Calculated properties

Crystal, Space group, Functional, Remark, Result, lab value
Ruddlesden-Popper K3Zn2F7, -, rVV10, doubtful: it includes the strain energy of another functional's geometry, heat of formation -2.74 eV atom⁻¹, -
InAlO3, No. 148, LDA, -, harmonic average of the effective mass of holes over crystal directions 2.113 mₑ, -
VTiSiC3, No. 156, MACE-MPA-0 (machine-learned potential), without LO-TO splitting, top zone-centre optical mode 663 1/cm, -
KAg3SnSe4, No. 215, PBEsol+SOC, -, conduction-band effective mass 0.20 mₑ, -
Cs2KRbSe2, P-4m2, r²SCAN+rVV10, -, harmonic average of the effective mass of holes over crystal directions 2.173 mₑ, -
Zn2SiO4, No. 55, HSE06, -, calculated VBM–CBM gap 4.31 eV, "Zn2SiO4 (willemite, R-3): band gap = 5.4 eV"
HfSnGe2O8, No. 8, PBEsol, -, calculated minimum direct band gap 2.781 eV, -
Pb3HgS2Se2, No. 160, PBEsol, doubtful, conduction-band effective mass 0.21 mₑ, -